First-principles data

Q: What does LAK on r²SCAN geometries give for InGaZnO4 in the R3m structure with 11.1% Y occupancy of the Zn positions (dopant density 1.4×10²¹ cm⁻³) (crystal with Ga and Zn in separate layers, periodic array of neutral dopants, at the undoped r2SCAN lattice, no spin-orbit coupling) (remark: the same calculation in HSE06 missed its lab check)?
A: The rise of the absorption edge (undoped host with as many electrons in rigid bands) is 1.323 eV, the optical effective mass (undoped host with as many electrons in rigid bands) is 0.466 m_e and the unscreened plasma energy (undoped host with as many electrons in rigid bands) is 2.01 eV.

Q: What does TASK on r²SCAN geometries give for Ga-doped wurtzite CdS (P6₃mc) with Ga on 1.39% of the Cd sites (2.8×10²⁰ cm⁻³) (periodic array of neutral dopants, at the undoped r2SCAN+rVV10 lattice, no spin-orbit coupling) (remark: the same calculation in HSE06 missed its lab check)?
A: The rise of the absorption edge (undoped host with as many electrons in rigid bands) is 0.664 eV, the optical effective mass (undoped host with as many electrons in rigid bands) is 0.332 m_e and the unscreened plasma energy (undoped host with as many electrons in rigid bands) is 1.07 eV.

Task: estimate the HSE06 on r²SCAN+rVV10 geometries result for γ-InSe in space group R3m with As on 6.25% of its Se sites, N(As) = 1.1×10²¹ cm⁻³ (bulk layered crystal, periodic array of neutral dopants, site beside 3 In (in its layer's lower half, along z), at the undoped r2SCAN+rVV10 lattice, site symmetry 3m, no spin-orbit coupling) (remark: this method missed its lab check; another form is close in energy, and other methods may prefer it).
Answer: rise of the absorption edge 0.554 eV

Task: estimate the TASK on r²SCAN geometries result for ZnTe (F-43m) at a substitutional Sb doping level of 5.6×10²⁰ cm⁻³ (Te-site dopant fraction x = 3.12%) (periodic array of neutral dopants, at the undoped r2SCAN+rVV10 lattice, no spin-orbit coupling) (remark: the same calculation in HSE06 missed its lab check).
Answer: rise of the absorption edge (undoped host with as many holes in rigid bands) 0.281 eV, optical effective mass (undoped host with as many holes in rigid bands) 0.518 m_e and unscreened plasma energy (undoped host with as many holes in rigid bands) 1.22 eV

Q: What does r2SCAN give for ZnTe (F-43m) at a substitutional P doping level of 5.6×10²⁰ cm⁻³ (Te-site dopant fraction x = 3.12%) (periodic array of neutral dopants, at the undoped r2SCAN+rVV10 lattice, no spin-orbit coupling) (remark: the same calculation in HSE06 missed its lab check)?
A: The rise of the absorption edge (undoped host with as many holes in rigid bands) is 0.290 eV, the optical effective mass (undoped host with as many holes in rigid bands) is 0.522 m_e and the unscreened plasma energy (undoped host with as many holes in rigid bands) is 1.21 eV.

Task: estimate the r2SCAN result for Si-doped Zn2SnO4 (P4122), 6.25% Si_Zn, 1.5×10²¹ cm⁻³ (periodic array of neutral dopants, site beside 4 O, at the undoped r2SCAN lattice, site symmetry 2, no spin-orbit coupling) (remark: the same calculation in HSE06 missed its lab check; another form is close in energy, and other methods may prefer it).
Answer: rise of the absorption edge (undoped host with as many electrons in rigid bands) 1.912 eV, optical effective mass (undoped host with as many electrons in rigid bands) 0.591 m_e and unscreened plasma energy (undoped host with as many electrons in rigid bands) 2.68 eV